Simulation summary

## Ba₂GdAg₅Se₆ (barium gadolinium silver selenide) [C2/m]
r2SCAN+rVV10 results
electron density of states mass: 0.83 m_e
effective density of conduction states at 300 K: 1.9e+19 per cm³
distance to the next conduction band of its spin: 0.28 eV
hole mass: 0.77 m_e
hole density of states mass: 0.86 m_e
effective density of valence states at 300 K: 2e+19 per cm³

## Sr₂Ti₂O₅ (strontium titanium oxide) [Cc]
r2SCAN+U results
electron density of states mass: 0.72 m_e
effective density of conduction states at 300 K: 1.5e+19 per cm³
distance to the next conduction band of its spin: 0.12 eV
distance to the conduction bottom of the other spin: 0.18 eV
hole mass: 5.9 m_e
hole density of states mass: 8.2 m_e

## SrO2 [P42/mnm]
r2SCAN meta-GGA results
electron density of states mass: 11 m_e
effective density of conduction states at 300 K: 9.4e+20 per cm³
distance to the next conduction band: 0.00 eV
hole mass: 2.7 m_e
hole density of states mass: 10 m_e
effective density of valence states at 300 K: 8.1e+20 per cm³

## Cs2VBr5 [I4mm]
r2SCAN+U+rVV10 results
electron density of states mass: 9.4 m_e
effective density of conduction states at 300 K: 7.3e+20 per cm³
distance to the next conduction band of its spin: 0.42 eV
distance to the conduction bottom of the other spin: 1.22 eV
hole mass: 8.2 m_e
hole density of states mass: 5.7 m_e

## C₁₆H₁₃Cl₂N₃S [C2/c]
r2SCAN+rVV10 results
electron density of states mass: 5.2 m_e
effective density of conduction states at 300 K: 2.9e+20 per cm³
distance to the next conduction band: 0.09 eV
hole density of states mass: 19 m_e
effective density of valence states at 300 K: 2.1e+21 per cm³
distance to the next valence band: 0.00 eV

## (NH₄)₂S₅ [P2₁/c]
r2SCAN+rVV10 results
electron density of states mass: 2.1 m_e
effective density of conduction states at 300 K: 7.8e+19 per cm³
distance to the next conduction band: 0.00 eV
hole mass: 2.7 m_e
hole density of states mass: 3.8 m_e
effective density of valence states at 300 K: 1.9e+20 per cm³

## Ca2FeNpO6 [P-1]
r2SCAN+U results
electron density of states mass: 6.2 m_e
effective density of conduction states at 300 K: 3.8e+20 per cm³
distance to the next conduction band of its spin: 0.03 eV
distance to the conduction bottom of the other spin: 0.11 eV
hole mass: 4.8 m_e
hole density of states mass: 5.9 m_e

## Na₂Mg(PO₄)F [Pbcn]
r2SCAN meta-GGA results
electron density of states mass: 0.52 m_e
effective density of conduction states at 300 K: 9.4e+18 per cm³
distance to the next conduction band: 0.68 eV
hole mass: 21 m_e
hole density of states mass: 15 m_e
effective density of valence states at 300 K: 1.4e+21 per cm³

## Li₄MoBr₆F [F4̄3m]
r2SCAN+U+rVV10 results
electron density of states mass: 0.80 m_e
effective density of conduction states at 300 K: 1.8e+19 per cm³
distance to the next conduction band of its spin: 0.30 eV
hole mass: 2.5 m_e
hole density of states mass: 3.3 m_e
effective density of valence states at 300 K: 1.5e+20 per cm³

## BaTcO4Br [C2/m]
r2SCAN+rVV10 results
electron density of states mass: 14 m_e
effective density of conduction states at 300 K: 1.3e+21 per cm³
distance to the next conduction band: 0.00 eV
hole mass: 2.2 m_e
hole density of states mass: 9.0 m_e
effective density of valence states at 300 K: 6.7e+20 per cm³

## Cd₂Ge₇O₁₆ [P4̄b2]
r2SCAN meta-GGA results
electron density of states mass: 0.30 m_e
effective density of conduction states at 300 K: 4.2e+18 per cm³
distance to the next conduction band: 1.77 eV
hole mass: 13 m_e
hole density of states mass: 13 m_e
effective density of valence states at 300 K: 1.1e+21 per cm³

## MgCo₃(P₂O₇)₂ [P2₁/c]
r2SCAN+U results
electron density of states mass: 24 m_e
effective density of conduction states at 300 K: 3e+21 per cm³
distance to the next conduction band of its spin: 0.40 eV
hole density of states mass: 18 m_e
effective density of valence states at 300 K: 1.9e+21 per cm³
distance to the next valence band of its spin: 0.06 eV

## MnCr₂TiSe₆ (manganese chromium titanium selenide) [R3]
r2SCAN meta-GGA results
electron density of states mass: 3.3 m_e
effective density of conduction states at 300 K: 1.5e+20 per cm³
distance to the next conduction band of its spin: 0.08 eV
distance to the conduction bottom of the other spin: 0.56 eV
hole mass: 0.90 m_e
hole density of states mass: 2.3 m_e

## Tl2MnCl4 [P21/m]
r2SCAN+U+rVV10 results
electron density of states mass: 0.98 m_e
effective density of conduction states at 300 K: 2.4e+19 per cm³
distance to the next conduction band of its spin: 0.14 eV
hole mass: 2.9 m_e
hole density of states mass: 8.0 m_e
effective density of valence states at 300 K: 5.6e+20 per cm³

## Li₂TlPSe₄ [I4̄2m]
r2SCAN+rVV10 results
electron density of states mass: 1.3 m_e
effective density of conduction states at 300 K: 3.7e+19 per cm³
distance to the next conduction band: 1.13 eV
hole mass: 0.51 m_e
hole density of states mass: 2.4 m_e
effective density of valence states at 300 K: 9.5e+19 per cm³

## RbPaNb2O8 [P-3m1]
r2SCAN meta-GGA results
electron density of states mass: 25 m_e
effective density of conduction states at 300 K: 3.1e+21 per cm³
distance to the next conduction band: 0.19 eV
hole mass: 3.8 m_e
hole density of states mass: 9.1 m_e
effective density of valence states at 300 K: 6.9e+20 per cm³

## Rb₄CaCl₆ (rubidium calcium chloride) [R3̄c]
r2SCAN+rVV10 results
electron density of states mass: 0.45 m_e
effective density of conduction states at 300 K: 7.6e+18 per cm³
distance to the next conduction band: 1.04 eV
hole mass: 21 m_e
hole density of states mass: 21 m_e
effective density of valence states at 300 K: 2.4e+21 per cm³

## Cs3Sb [P63/mmc]
r2SCAN+rVV10 results
electron density of states mass: 0.22 m_e
effective density of conduction states at 300 K: 2.6e+18 per cm³
distance to the next conduction band: 1.43 eV
hole mass: 2.0 m_e
hole density of states mass: 3.9 m_e
effective density of valence states at 300 K: 1.9e+20 per cm³

## ordered Rb₀.₅Na₁.₅AuSb [Pm]
r2SCAN+rVV10 results
electron density of states mass: 0.30 m_e
effective density of conduction states at 300 K: 4.1e+18 per cm³
distance to the next conduction band: 0.93 eV
hole mass: 1.1 m_e
hole density of states mass: 2.1 m_e
effective density of valence states at 300 K: 7.8e+19 per cm³

## RbHoO₂ (rubidium holmium oxide) [R3̄m]
r2SCAN meta-GGA results
electron density of states mass: 1.3 m_e
effective density of conduction states at 300 K: 3.7e+19 per cm³
distance to the next conduction band: 2.57 eV
hole mass: 2.1 m_e
hole density of states mass: 6.7 m_e
effective density of valence states at 300 K: 4.4e+20 per cm³

## C₁₂H₁₃NO₂ [P2₁]
r2SCAN+rVV10 results
electron density of states mass: 3.4 m_e
effective density of conduction states at 300 K: 1.6e+20 per cm³
distance to the next conduction band: 0.13 eV
hole mass: 7.7 m_e
hole density of states mass: 5.4 m_e
effective density of valence states at 300 K: 3.2e+20 per cm³

## CsScNpSe₅ (cesium scandium neptunium selenide) [Cmcm]
r2SCAN+rVV10 results
electron density of states mass: 8.9 m_e
effective density of conduction states at 300 K: 6.6e+20 per cm³
distance to the next conduction band of its spin: 0.00 eV
distance to the conduction bottom of the other spin: 0.89 eV
hole mass: 0.46 m_e
hole density of states mass: 0.50 m_e

## RbAc₂NpO₆(O₂) [P2/m]
r2SCAN meta-GGA results
electron density of states mass: 12 m_e
effective density of conduction states at 300 K: 9.9e+20 per cm³
distance to the next conduction band: 0.66 eV
hole mass: 4.5 m_e
hole density of states mass: 6.2 m_e
effective density of valence states at 300 K: 3.9e+20 per cm³

## NaSmS₂ (sodium samarium sulfide) [R3̄m]
r2SCAN meta-GGA results
electron density of states mass: 1.4 m_e
effective density of conduction states at 300 K: 3.9e+19 per cm³
distance to the next conduction band: 2.60 eV
hole mass: 1.4 m_e
hole density of states mass: 3.7 m_e
effective density of valence states at 300 K: 1.8e+20 per cm³

## CdFeCr₄S₈ (cadmium iron chromium sulfide) [F4̄3m]
r2SCAN meta-GGA results
electron density of states mass: 1.1 m_e
effective density of conduction states at 300 K: 2.8e+19 per cm³
distance to the next conduction band of its spin: 0.04 eV
distance to the conduction bottom of the other spin: 0.19 eV
hole mass: 2.5 m_e
hole density of states mass: 4.7 m_e

## NaTl₂InCl₄ (sodium thallium indium chloride) [P2/m]
r2SCAN+rVV10 results
electron density of states mass: 0.50 m_e
effective density of conduction states at 300 K: 8.9e+18 per cm³
distance to the next conduction band: 0.07 eV
hole mass: 0.40 m_e
hole density of states mass: 0.43 m_e
effective density of valence states at 300 K: 7.1e+18 per cm³

## CaO2 [I4/mmm]
r2SCAN meta-GGA results
electron density of states mass: 3.0 m_e
effective density of conduction states at 300 K: 1.3e+20 per cm³
distance to the next conduction band: 0.00 eV
hole mass: 2.2 m_e
hole density of states mass: 7.3 m_e
effective density of valence states at 300 K: 5e+20 per cm³

## RbCr₃Se₃ (rubidium chromium selenide) [P6₃/m]
r2SCAN meta-GGA results
electron density of states mass: 3.3 m_e
effective density of conduction states at 300 K: 1.5e+20 per cm³
distance to the next conduction band of its spin: 0.03 eV
hole mass: 6.4 m_e
hole density of states mass: 9.3 m_e
effective density of valence states at 300 K: 7.1e+20 per cm³

## C₈H₂₀NiO₈ [P1̄]
r2SCAN+rVV10 results
electron density of states mass: 16 m_e
effective density of conduction states at 300 K: 1.6e+21 per cm³
distance to the next conduction band of its spin: 0.12 eV
hole density of states mass: 16 m_e
effective density of valence states at 300 K: 1.7e+21 per cm³
distance to the next valence band of its spin: 0.03 eV

## Na₃AcS₃ (sodium actinium sulfide) [R3̄]
r2SCAN+rVV10 results
electron density of states mass: 0.37 m_e
effective density of conduction states at 300 K: 5.5e+18 per cm³
distance to the next conduction band: 1.05 eV
hole mass: 3.5 m_e
hole density of states mass: 7.6 m_e
effective density of valence states at 300 K: 5.2e+20 per cm³

## NpO(PO₄) [Pnma]
r2SCAN meta-GGA results
electron density of states mass: 12 m_e
effective density of conduction states at 300 K: 1e+21 per cm³
distance to the next conduction band of its spin: 0.00 eV
hole mass: 16 m_e
hole density of states mass: 22 m_e
effective density of valence states at 300 K: 2.6e+21 per cm³

## BaLaAuS3 [Pnma]
r2SCAN+rVV10 results
electron density of states mass: 1.2 m_e
effective density of conduction states at 300 K: 3.5e+19 per cm³
distance to the next conduction band: 0.01 eV
hole mass: 0.97 m_e
hole density of states mass: 1.0 m_e
effective density of valence states at 300 K: 2.5e+19 per cm³